r²SCAN gives the niobium zinc boride NbZnB4 [Immm] a mass per unit volume of 6.04 g cm⁻³, a cohesive energy per atom of 5.63 eV/atom and a total DOS at the Fermi energy of 0.244 per eV per atom.

r2SCAN+rVV10 predicts that the silver strontium oxide AgSrO2 [Cmcm] has a mass per unit volume of 6.05 g cm⁻³, an energy above the lowest-energy combination of other phases of 77 meV atom⁻¹, a cohesive energy per atom of 4.34 eV/atom and a total DOS at the Fermi energy of 0.15 per eV per atom.

r²SCAN gives TiPtSi [Pnma] a mass per unit volume of 10.17 g cm⁻³, a cohesive energy per atom of 6.08 eV/atom and a total DOS at the Fermi energy of 0.14 per eV per atom.

r2SCAN+D4 predicts that TiNF [P4/nmm] has a mass per unit volume of 3.91 g cm⁻³.

r2SCAN+rVV10 predicts that the silver iron selenide AgFeSe2 [Pmc21] has a mass per unit volume of 5.67 g cm⁻³ and a cohesive energy per atom of 3.65 eV/atom.

LAK gives the sodium calcium silver oxide NaCaAgO2 [I4mm] a mass per unit volume of 4.43 g cm⁻³.

r2SCAN+rVV10 gives NaCN [Imm2] a mass per unit volume of 1.75 g cm⁻³, an energy above the lowest-energy combination of other phases of 210 meV atom⁻¹ and a cohesive energy per atom of 4.84 eV/atom. In experiments on NaCN (cubic, Fm-3m), the density is 1.6 g/cm³.

r²SCAN predicts that beta-USi2 [P6/mmm] has a mass per unit volume of 8.83 g cm⁻³, a cohesive energy per atom of 5.35 eV/atom and a total DOS at the Fermi energy of 0.67 per eV per atom. Experiment gives USi2 (P6/mmm) a density of 9.25 g/cm³ (β, hexagonal, X-ray).

r²SCAN gives TlZrS2 [P63/mmc] a mass per unit volume of 5.72 g cm⁻³, a cohesive energy per atom of 4.77 eV/atom and a total DOS at the Fermi energy of 0.507 per eV per atom.

r²SCAN gives Cs2HBr3Cl2 [C2/m] a mass per unit volume of 3.39 g cm⁻³, an energy above the lowest-energy combination of other phases of 40 meV atom⁻¹ and a cohesive energy per atom of 2.52 eV/atom.

r²SCAN predicts that the manganese platinum arsenide MnPtAs4 [P2/m] has a mass per unit volume of 8.13 g cm⁻³, a cohesive energy per atom of 3.79 eV/atom and a total DOS at the Fermi energy of 0.241 per eV per atom.

r²SCAN gives intermetallic LaNiPt4 [P-6m2] a mass per unit volume of 15.17 g cm⁻³, an energy above the lowest-energy combination of other phases of 22 meV atom⁻¹, a cohesive energy per atom of 5.97 eV/atom and a total DOS at the Fermi energy of 0.69 per eV per atom.

r2SCAN+rVV10 predicts that α-MnS [Fm-3m] has a mass per unit volume of 4.24 g cm⁻³, an energy above the lowest-energy combination of other phases of 13 meV atom⁻¹ and a cohesive energy per atom of 4.36 eV/atom. Measurements on MnS (Fm-3m) find a density of 4 g/cm³ and a cohesive energy of 773.7 kJ/mol, or 4.009 eV per atom (enthalpy of atomisation at 298 K).

r2SCAN+D3 predicts that the barium nitride BaN [C2/m] has a mass per unit volume of 5.22 g cm⁻³ and an energy above the lowest-energy combination of other phases of 0 meV atom⁻¹.

rev-vdW-DF2 gives NbBr2F2 [I4/mmm] a mass per unit volume of 3.85 g cm⁻³, an energy above the lowest-energy combination of other phases of 128 meV atom⁻¹ and a total DOS at the Fermi energy of 0.90 per eV per atom.

GGA-PBEsol predicts that the lanthanum platinum silicide LaPtSi3 [I4mm] has a mass per unit volume of 7.72 g cm⁻³ and a total DOS at the Fermi energy of 0.29 per eV per atom.

r2SCAN+rVV10 gives K6HCl3 [P3m1] a mass per unit volume of 1.56 g cm⁻³, an energy above the lowest-energy combination of other phases of 33 meV atom⁻¹, a cohesive energy per atom of 2.58 eV/atom and a total DOS at the Fermi energy of 0.15 per eV per atom.

r²SCAN gives the ruthenium aluminum silicide Ru4AlSi3 [R3] a mass per unit volume of 8.14 g cm⁻³, an energy above the lowest-energy combination of other phases of 74 meV atom⁻¹, a cohesive energy per atom of 6.00 eV/atom and a total DOS at the Fermi energy of 0.32 per eV per atom.

r²SCAN gives CsCo2Sb2 [I4/mmm] a mass per unit volume of 5.97 g cm⁻³, an energy above the lowest-energy combination of other phases of 168 meV atom⁻¹, a cohesive energy per atom of 3.16 eV/atom and a total DOS at the Fermi energy of 0.34 per eV per atom.

r²SCAN predicts that the sodium gold germanide Na2Au3Ge [R-3m] has a mass per unit volume of 9.99 g cm⁻³, an energy above the lowest-energy combination of other phases of 39 meV atom⁻¹, a cohesive energy per atom of 3.04 eV/atom and a total DOS at the Fermi energy of 0.25 per eV per atom.

r²SCAN predicts that Ti2CH2 [P-3m1] has a mass per unit volume of 4.39 g cm⁻³, an energy above the lowest-energy combination of other phases of -101 meV atom⁻¹, a cohesive energy per atom of 5.17 eV/atom and a total DOS at the Fermi energy of 0.17 per eV per atom.

r2SCAN+rVV10 gives CdSb2Te4 [R-3m] a mass per unit volume of 6.54 g cm⁻³, an energy above the lowest-energy combination of other phases of 21 meV atom⁻¹ and a cohesive energy per atom of 2.64 eV/atom.

r²SCAN gives Zr2Nb2MoAl [Cmcm] a mass per unit volume of 7.16 g cm⁻³, a cohesive energy per atom of 5.78 eV/atom and a total DOS at the Fermi energy of 1.127 per eV per atom.

r²SCAN gives Ba3ReN4I [I4/mcm] a mass per unit volume of 6.24 g cm⁻³, an energy above the lowest-energy combination of other phases of 217 meV atom⁻¹ and a cohesive energy per atom of 4.66 eV/atom.